Within LAK on r²SCAN geometries, a Ga atom (neighbours O at 1.87, 1.89 and 1.90 Å; nearest metal Ga at 3.06 Å; 1.75 Å from the defect) with the most spin in its sphere at an O vacancy (charge +1; the missing O was bonded to 1 In and 2 Ga; nearest metals Ga at 1.8 Å, Ga at 2.0 Å, In at 3.1 Å, Ga at 3.2 Å and Zn at 3.3 Å) in amorphous mixed oxide of indium, gallium and zinc in the atomic proportions 1:4:1 (remark: a learned potential made the glass; this form is never the stable one in HSE06) is found to have an integrated s spin density within the atom's PAW sphere of 0.143 electrons, a np↑ − np↓ within the atomic PAW sphere of 0.109 electrons and a net spin of d character in the atom's projector augmented-wave sphere of 0.007 electrons.

Within r2SCAN, polar orthorhombic (Pca21) ZrO2 with La on 3.12% of the cation sites, Gd on 3.12% of the cation sites and compensating vacancies on 1.56% of the O sites (stress-free, one quasi-random Zr30LaGdO63 cell, single domain, axis 1 the long one and 3 along the polarization as counted from fluorite) (remark: not checked against measurements) is found to have an elastic stiffness constant C11 of 335 GPa, an elastic stiffness constant C22 of 355 GPa, an elastic stiffness constant C33 of 357 GPa, an elastic stiffness constant C23 of 116 GPa, an elastic stiffness constant C13 of 100 GPa and an elastic stiffness constant C12 of 128 GPa.

An In atom (bonded to 5 O; 2.76 Å from the defect) at an O vacancy holding two H (charge 0; as two H on metals; the missing O was bonded to 1 In and 3 Ga; nearest metals Ga at 2.1 Å, Ga at 2.1 Å, In at 2.3 Å, Ga at 2.8 Å and In at 3.5 Å) in amorphous In-Ga-O with In:Ga = 1:5 was studied in r2SCAN (remark: not checked against measurements; a learned potential made the glass; with the core hole its sign may differ), where its initial-state In 1s core-level shift (CLS) from the mean In binding energy in the defect-free film equals 0.35 eV and its change in the atom's initial-state In 1s binding energy on introducing the defect equals -0.07 eV.

Within rev-vdW-DF2//r²SCAN+rVV10, SiH3(NMe2) adsorbed on dried amorphous SiO2, with strained, exposed Si and 1.4 free OH per nm² (coverage 0.69 per nm², reacted: split into SiC2H8N (on O) and H (on Si), 1 Si-H bond opened) (remark: the same calculation in r2SCAN+rVV10 missed its lab check; one small patch, and a learned potential made the glass; the surface is metastable, as it has a lower form; other products may be lower) is found to have a reactive adsorption energy from the gas (negative if exothermic) of -2.97 eV.

dissociative ionization of gaseous RhHF2 into RhF2 + H⁺ + 2 e⁻ by electron impact was studied in r²SCAN-D4//ωB97X-D3(BJ) (remark: not checked against measurements), where its 0 K thermochemical threshold energy equals 16.01 eV.

Within optB88-vdW//r²SCAN+rVV10, bis(ethylcyclopentadienyl)ruthenium adsorbed on a full inhibitor layer of ethanol (bound by EtOH → C2H5O* + ½ H2; 6.7 per nm²), less one molecule per cell, on clean tungsten (110) surface (supercell area of 1.48 nm²) (remark: not checked against measurements; the reference layer relaxed to a lower form) is found to have a molecular E_ads, negative for exothermic adsorption of -0.75 eV.

Within ωB97M-V/C-PCM//B3LYP-D4 with no outer waters and a literature proton hydration energy, the ionization equilibrium [MoO(O2)2(OH)]⁻ ⇌ H⁺ + [MoO2(O2)2]²⁻ in water (ligand, in any protonation state: peroxide) (remark: the same calculation in ωB97M-V/SMD missed its lab check) is found to have a pKa (25 °C) of 14.7.

Within HSE06, B on Be's site in wurtzite BeO (P63mc) (charge +1) is found to have a smallest eigenvalue of the on-site force-constant matrix of B of 29.4 eV/Å², an on-site force constant of B along the intermediate principal axis of 30.2 eV/Å² and an on-site IFC of B (stiffest axis) of 30.2 eV/Å².